Computed values

We ran DFT-r2SCAN on Rb$_{2}$SeCl$_{6}$ [Fm-3m, cubic] and found that its elastic stiffness constant C$_{44}$ is 10.66 GPa, its Voigt-Reuss-Hill Poisson ratio ν$_{VRH}$ is 0.261, its v$_{L}$ (polycrystal) is 2.994 km s⁻¹, its v$_{t}$ (polycrystal) is 1.703 km s⁻¹ and its θ$_{D}$ from elastic constants is 185.1 K. When Na2OsCl6 [R-3] (-1% biaxial strain in the (0001) plane) is calculated with r²SCAN+rVV10, the ρ$_{calc}$ is 3.575 g/cm³, the average nearest-neighbour interatomic distance is 2.432 Å, the smallest first-neighbour distance of osmium is 2.343 Å, the longest Os bond length in the first coordination shell is 2.343 Å and the ε$_{⊥}$ (normal to the (0001) plane) is 0.796 %.